First-principles data

interstitial O near the interface of Al2O3 on cation-terminated In0.5Ga0.5As(001), 6.0 Å into the In0.5Ga0.5As from interface 2, the lower cation-terminated (001) face of In0.5Ga0.5As against Al2O3, bonded to 1 As + 1 Ga + 1 In at charge +2, bonded to 2 Ga + 2 In at charge -2 | HSE06 (remark: one site in one model; shallow levels aren't counted; its depth differs with its charge) | thermodynamically stable charge state for EF at the In0.5Ga0.5As valence band maximum: 2 e | stable charge state for the Fermi level at the In0.5Ga0.5As conduction band minimum: 0.00 e